rutile TiO2 (space group P42/mnm), at 4.5 GPa | Buckingham (force field) | enthalpy relative to the Fd-3m structure: -920.3 meV/atom